Computed values

Pd5Ag7 (space group C2/m) by r2SCAN → average Bader volume per Pd atom 16.6 Å^3, average Bader volume per Ag atom 15.9 Å^3
Cu4Au3Ga2 (space group C2/m) by r2SCAN → average Bader volume per Cu atom 11.9 Å^3, average Bader volume per Au atom 19.1 Å^3, average Bader volume per Ga atom 12.6 Å^3
La6FeAu2 (space group P21/c) by r2SCAN → average Bader volume per La atom 30.3 Å^3, average Bader volume per Fe atom 22.3 Å^3, average Bader volume per Au atom 38.3 Å^3
Ni2ScTaO6 (space group R3) by r2SCAN+U → average Bader volume per Ni atom 9.0 Å^3, average Bader volume per Sc atom 8.4 Å^3, average Bader volume per Ta atom 9.0 Å^3, average Bader volume per O atom 12.2 Å^3
TiMn6Al6 (space group Imm2) by r2SCAN → average Bader volume per Ti atom 12.7 Å^3, average Bader volume per Mn atom 16.4 Å^3, average Bader volume per Al atom 13.2 Å^3
VCrIrSi (space group F-43m) by r2SCAN → average Bader volume per V atom 8.9 Å^3, average Bader volume per Cr atom 10.6 Å^3, average Bader volume per Ir atom 19.1 Å^3, average Bader volume per Si atom 11.2 Å^3
Ba6Se3SBr2 (space group C2/m) by r2SCAN+rVV10 → average Bader volume per Ba atom 29.3 Å^3, average Bader volume per Se atom 41.9 Å^3, average Bader volume per S atom 38.8 Å^3, average Bader volume per Br atom 39.4 Å^3
BaLaCuTe3 (space group Pnma) by r2SCAN+rVV10 → average Bader volume per Ba atom 28.6 Å^3, average Bader volume per La atom 22.9 Å^3, average Bader volume per Cu atom 17.1 Å^3, average Bader volume per Te atom 43.5 Å^3